Computed values

| compound | system | method | remark | common logarithm of the forward reaction rate coefficient (per second, from the adsorbed state) at 250 °C |
|---|---|---|---|---|
| amorphous SiO2 film surface with an areal OH density of 4.1/nm² | reaction O-[C3H9Si]* + AlCl3 → O-AlCl2* + [C3H9Si]Cl at a full inhibitor layer of (dimethylamino)trimethylsilane (bound by SiMe3(NMe2) + H* → SiC3H9* + C2H7N; 2.8 per nm²), less one molecule per cell,, 1.45 nm² slab cell, gas phase at 10 Pa | transition-state theory on HSE06-D3(BJ)//r2SCAN+rVV10 | not checked against measurements; one patch of a glass that a learned potential made; the slab has a lower form; with estimated vibrations | -3.1 |